{"compound": "O–P bond scission of PO* to O* + P* over Co(0001)", "method": "harmonic transition-state theory on r²SCAN+rVV10//rev-vdW-DF2", "remark": "the same calculation in rev-vdW-DF2 missed its lab check on barriers", "log₁₀ of the forward rate constant k_f (s⁻¹) at 200 °C": 8.0, "log₁₀ of the forward rate constant k_f (s⁻¹) at 300 °C": 8.8, "log₁₀ of the forward rate constant k_f (s⁻¹) at 400 °C": 9.3, "base-10 logarithm of the per-site reverse rate constant in s⁻¹ at 300 °C and unit coverages": 6.1}
{"compound": "reaction dmbd* → CH3C(CH)C(CH2)CH3* + H* on Ru/Si-terminated CsCl-type RuSi(110)", "system": "dmbd: 2,3-dimethylbutadiene", "method": "harmonic transition-state theory on r²SCAN+rVV10//rev-vdW-DF2", "remark": "the same calculation in rev-vdW-DF2 missed its lab check on barriers", "log₁₀ of the forward rate constant k_f (s⁻¹) at 200 °C": 1.0, "log₁₀ of the forward rate constant k_f (s⁻¹) at 300 °C": 3.0, "log₁₀ of the forward rate constant k_f (s⁻¹) at 400 °C": 4.5, "base-10 logarithm of the per-site reverse rate constant in s⁻¹ at 300 °C and unit coverages": 5.4, "log10 of the reactive sticking probability at 300 °C": -1.9}
{"compound": "Mo(CH2CHCH2) + O → Mo(CH2CCH2) + OH reaction with all species adsorbed on Mo(321)", "method": "harmonic transition-state theory on optB88-vdW//rev-vdW-DF2", "remark": "the same calculation in rev-vdW-DF2 missed its lab check on barriers", "log10(k_f/s⁻¹) at 200 °C, per site at unit coverages": -2.4, "log10(k_f/s⁻¹) at 300 °C, per site at unit coverages": 0.3, "log10(k_f/s⁻¹) at 400 °C, per site at unit coverages": 2.2, "base-10 logarithm of the per-site reverse rate constant in s⁻¹ at 300 °C and unit coverages": 5.2}
{"compound": "dissociation of adsorbed SiClF2 into SiClF* and F* on Si-terminated t-WSi2(112) (tetragonal)", "method": "harmonic transition-state theory on rev-vdW-DF2", "remark": "this method missed its lab check on barriers; the surface itself rearranges", "log₁₀ of the forward rate constant k_f (s⁻¹) at 200 °C": 8.7, "log₁₀ of the forward rate constant k_f (s⁻¹) at 300 °C": 9.3, "log₁₀ of the forward rate constant k_f (s⁻¹) at 400 °C": 9.8, "base-10 logarithm of the per-site reverse rate constant in s⁻¹ at 300 °C and unit coverages": 8.0}
{"compound": "SiH3SiH2* → SiH3* + SiH2* on Ni-terminated δ-Ni2Si(100) (lattice parameters b < a < c)", "method": "harmonic transition-state theory on r²SCAN+rVV10//rev-vdW-DF2", "remark": "the same calculation in rev-vdW-DF2 missed its lab check on barriers; a bond is so stretched that an adsorbate may be little more than its pieces; the barrier may be too low, as DFT didn't follow the whole path", "log₁₀ of the forward rate constant k_f (s⁻¹) at 200 °C": 8.6, "log₁₀ of the forward rate constant k_f (s⁻¹) at 300 °C": 9.3, "log₁₀ of the forward rate constant k_f (s⁻¹) at 400 °C": 9.7}
{"compound": "surface decomposition of SiH3* to SiH2* + H* on the Si termination of TiSi2(111) in the C54 phase", "method": "harmonic transition-state theory on optB88-vdW//rev-vdW-DF2", "remark": "the same calculation in rev-vdW-DF2 missed its lab check on barriers", "log₁₀ of the forward rate constant k_f (s⁻¹) at 200 °C": 10.7, "log₁₀ of the forward rate constant k_f (s⁻¹) at 300 °C": 11.0, "log₁₀ of the forward rate constant k_f (s⁻¹) at 400 °C": 11.3, "base-10 logarithm of the per-site reverse rate constant in s⁻¹ at 300 °C and unit coverages": 9.5}
{"compound": "the reaction SiF(CH3)2* → Si(CH3)2* + F* on W(110)", "method": "harmonic transition-state theory on RPBE//rev-vdW-DF2", "log₁₀ of the forward rate constant k_f (s⁻¹) at 200 °C": 8.4, "log₁₀ of the forward rate constant k_f (s⁻¹) at 300 °C": 9.2, "log₁₀ of the forward rate constant k_f (s⁻¹) at 400 °C": 9.8, "base-10 logarithm of the per-site reverse rate constant in s⁻¹ at 300 °C and unit coverages": 9.6}
{"compound": "the reaction Ru(PhEt)(chd)* → Ru(cyclo[CH2CHCHCHCHCH])(PhEt)* + H* on Ru(0001) precovered with 1.3 PhEt per nm²", "system": "1.59 nm² cell, PhEt: ethylbenzene, chd: 1,3-cyclohexadiene", "method": "harmonic transition-state theory on r²SCAN+rVV10//rev-vdW-DF2", "remark": "the same calculation in rev-vdW-DF2 missed its lab check on clean surfaces' barriers; may be too fast, as any rise to the separated fragments isn't counted", "log₁₀ of the forward rate constant k_f (s⁻¹) at 200 °C": 5.4, "log₁₀ of the forward rate constant k_f (s⁻¹) at 300 °C": 6.7, "log₁₀ of the forward rate constant k_f (s⁻¹) at 400 °C": 7.7}
{"compound": "scission of surface-bound CHCHCHCH into surface-bound CHCHCH and CH on the N/Ti termination of TiN(100)", "method": "harmonic transition-state theory on r²SCAN+rVV10//rev-vdW-DF2", "remark": "the same calculation in rev-vdW-DF2 missed its lab check on barriers", "log₁₀ of the forward rate constant k_f (s⁻¹) at 200 °C": -8.8, "log₁₀ of the forward rate constant k_f (s⁻¹) at 300 °C": -5.3, "log₁₀ of the forward rate constant k_f (s⁻¹) at 400 °C": -2.7, "base-10 logarithm of the per-site reverse rate constant in s⁻¹ at 300 °C and unit coverages": 6.5}
{"compound": "reaction Al(CH3CH(CH2)CH3)3* → Al(CH3CH(CH2)CH3)2* + CH3CH(CH2)CH3* on Al-terminated θ-CuAl2(001) precovered with 21.9 Cu per nm²", "system": "slab cell with a surface area of 1.83 nm²", "method": "harmonic transition-state theory on r²SCAN+rVV10//rev-vdW-DF2", "remark": "the same calculation in rev-vdW-DF2 missed its lab check on clean surfaces' barriers; the layer has a lower arrangement that the search missed; the layer is metastable; may be too fast, as any rise to the separated fragments isn't counted", "log₁₀ of the forward rate constant k_f (s⁻¹) at 200 °C": 11.0, "log₁₀ of the forward rate constant k_f (s⁻¹) at 300 °C": 11.4, "log₁₀ of the forward rate constant k_f (s⁻¹) at 400 °C": 11.6, "log10 of the reactive sticking probability at 300 °C": 0.0}
{"compound": "the reaction POF3* → PF3* + O* on Ir(111) precovered with 2.9 PF3 per nm²", "system": "1.03 nm² cell", "method": "harmonic transition-state theory on optB88-vdW//rev-vdW-DF2", "remark": "the same calculation in rev-vdW-DF2 missed its lab check on clean surfaces' barriers", "log₁₀ of the forward rate constant k_f (s⁻¹) at 200 °C": 12.6, "log₁₀ of the forward rate constant k_f (s⁻¹) at 300 °C": 12.6, "log₁₀ of the forward rate constant k_f (s⁻¹) at 400 °C": 12.7, "base-10 logarithm of the per-site reverse rate constant in s⁻¹ at 300 °C and unit coverages": 6.0}
{"compound": "the reaction Al(CH3CH(CH2)CH3)Br* → Al(CH3CH(CH2)CH3)* + Br* on Al-terminated Al3Ta(110)", "method": "harmonic transition-state theory on optB88-vdW//rev-vdW-DF2", "remark": "the same calculation in rev-vdW-DF2 missed its lab check on barriers", "log₁₀ of the forward rate constant k_f (s⁻¹) at 200 °C": 8.6, "log₁₀ of the forward rate constant k_f (s⁻¹) at 300 °C": 9.3, "log₁₀ of the forward rate constant k_f (s⁻¹) at 400 °C": 9.8, "base-10 logarithm of the per-site reverse rate constant in s⁻¹ at 300 °C and unit coverages": 12.5}